{"compound": "Ba1 Ga2 Ir3", "space_group": "No. 191", "method": "r²SCAN", "remark": "with spin-orbit coupling", "formation energy with respect to competing phases [meV atom⁻¹]": 51}
{"compound": "hP12-WB2", "space_group": "P63/mmc", "method": "r²SCAN", "remark": "with spin-orbit coupling", "formation energy with respect to competing phases [meV atom⁻¹]": 46}
{"compound": "In5 Ni2 Sc4", "space_group": "No. 55", "method": "r²SCAN", "formation energy with respect to competing phases [meV atom⁻¹]": 27}
{"compound": "AlB2-type TaB2", "space_group": "P6/mmm", "method": "r²SCAN", "remark": "with spin-orbit coupling", "formation energy with respect to competing phases [meV atom⁻¹]": 71}
{"compound": "Ba1 Bi1 K1 O6 W1", "space_group": "No. 216", "method": "r2SCAN+rVV10", "remark": "with spin-orbit coupling", "formation energy with respect to competing phases [meV atom⁻¹]": 52}